Task: estimate the B3LYP-D4/C-PCM result for the fourth intermediate in the aqueous cleavage of the Si-N bond of Si(NHSiH3)F2-NHSiH3 (a cluster model of silicon nitride) by water (helped by H3PO4) (3 further explicit waters, etchant at 1 mol/L, associative path; at this point: adduct).
Answer: silicon–nitrogen separation along the bond to the leaving group 1.921 Å

Task: estimate the B3LYP-D4/C-PCM result for the fourth transition state in the aqueous cleavage of the Si-N bond of SiF3-NHSiH3 (a cluster model of silicon nitride) by H2F3⁻ (3 further explicit waters, etchant at 1 mol/L, associative path; at this point: H transfer).
Answer: silicon–nitrogen separation along the bond to the leaving group 1.978 Å and imag. freq. (abs. value) 476 1/cm

Q: What does B3LYP-D4/C-PCM give for the second intermediate in the aqueous cleavage of the Si-N bond of Si(NH2)(OH)2-N(SiH3)2 (a cluster model of silicon nitride) by acid hydrolysis with H3O⁺ (3 further explicit waters, etchant at 1 mol/L, associative path; at this point: adduct)?
A: The silicon–nitrogen separation along the bond to the leaving group is 1.755 Å.

Task: estimate the B3LYP-D4/C-PCM result for aqueous Si(NH2)-NH at a corner of the cage Si4(NH)6, whose other corners bear H (before any attack on the bond shown by the dash).
Answer: silicon–nitrogen separation along the bond to the leaving group 1.747 Å

Q: What does B3LYP-D4/C-PCM give for the second transition structure in the reaction where the OH⁻ anion cleaves the Si–N bond of Si(NH2)2F–NHSiH3 (a molecular model of silicon nitride) in water (2 further explicit waters, etchant at 1 mol/L, associative path; at this point: H transfer)?
A: The silicon–nitrogen separation along the bond to the leaving group is 1.945 Å and the imag. freq. (abs. value) is 840 1/cm.

Task: estimate the B3LYP-D4/C-PCM result for the third intermediate in the aqueous cleavage of the Si-N bond of Si(NH2)2F-NHSiH3 (a cluster model of silicon nitride) by NH3 (3 further explicit waters, etchant at 1 mol/L, associative path; at this point: adduct).
Answer: silicon–nitrogen separation along the bond to the leaving group 1.820 Å, new Si–O bond length 1.751 Å and new bond–leaving group bond angle 89 deg

Task: estimate the B3LYP-D4/C-PCM result for the second intermediate in the aqueous cleavage of the Si-N bond of Si(NHSiH3)(NH2)2-NHSiH3 (a cluster model of silicon nitride) by water (3 further explicit waters, in pure water, associative path; at this point: adduct).
Answer: silicon–nitrogen separation along the bond to the leaving group 2.003 Å, new Si–O bond length 1.644 Å and new bond–leaving group bond angle 93 deg

Q: What does B3LYP-D4/C-PCM give for the first transition state in the aqueous cleavage of the Si-N bond of Si(NHSiH3)F2-NHSiH3 (a cluster model of silicon nitride) by F⁻ (3 further explicit waters, etchant at 1 mol/L, associative path; at this point: Si-O forms and H transfer)?
A: The silicon–nitrogen separation along the bond to the leaving group is 1.698 Å, the imag. freq. (abs. value) is 89 1/cm, the Si···O distance for the bond being formed is 2.458 Å and the angle between the forming bond and the leaving-group bond is 83 deg.

Task: estimate the B3LYP-D4/C-PCM result for the first intermediate in the aqueous cleavage of the Si-N bond of Si(NHSiH3)3-NH2 (a cluster model of silicon nitride) by HF with H3O⁺ (3 further explicit waters, etchant at 1 mol/L, its parts already together, associative path; at this point: adduct).
Answer: silicon–nitrogen separation along the bond to the leaving group 1.997 Å, new Si–F bond length 1.763 Å and new bond–leaving group bond angle 180 deg

Q: What does B3LYP-D4/C-PCM give for the first transition state in the aqueous cleavage of the Si-N bond of Si(NH2)2-NH in the ring Si(NH2)2NH(SiH2NH) (a cluster model of silicon nitride) by HF with H3O⁺ (3 further explicit waters, etchant at 1 mol/L, its parts already together, associative path; at this point: Si-F forms and H transfer)?
A: The silicon–nitrogen separation along the bond to the leaving group is 1.745 Å, the imag. freq. (abs. value) is 163 1/cm, the Si···F distance for the bond being formed is 2.428 Å and the angle between the forming bond and the leaving-group bond is 82 deg.

Task: estimate the B3LYP-D4/C-PCM result for the third intermediate in the aqueous cleavage of the Si-N bond of Si(SiH3)(NH2)2-NHSiH3 (a cluster model of silicon-rich nitride) by water (helped by H3PO4) (3 further explicit waters, etchant at 1 mol/L, associative path; at this point: adduct).
Answer: silicon–nitrogen separation along the bond to the leaving group 1.997 Å, new Si–O bond length 1.639 Å and new bond–leaving group bond angle 85 deg

Q: What does B3LYP-D4/C-PCM give for the first intermediate in the aqueous cleavage of the Si-N bond of Si(NHSiH3)2(NH2)-NH2 (a cluster model of silicon nitride) by acid hydrolysis with H3O⁺ (3 further explicit waters, etchant at 1 mol/L, associative path; at this point: adduct)?
A: The silicon–nitrogen separation along the bond to the leaving group is 1.737 Å, the new Si–O bond length is 1.907 Å and the new bond–leaving group bond angle is 88 deg.